DFT (r2SCAN) run on AgNiSe2 (#166) finished: ⟨μ_spin(Ni)⟩ including induced moments = 0.92 μ_B
DFT (r2SCAN) run on K6Co2O7 (#14) finished: ⟨μ_spin(Co)⟩ including induced moments = 4.73 μ_B
r2SCAN+U run on GdCr3(BO3)4 (#155) finished: ⟨μ_spin(Gd)⟩ including induced moments = 7 μ_B, ⟨μ_spin(Cr)⟩ including induced moments = 3 μ_B
r2SCAN+U run on Na2Ni(SeO4)2·2H2O (#2) finished: ⟨μ_spin(Ni)⟩ including induced moments = 2 μ_B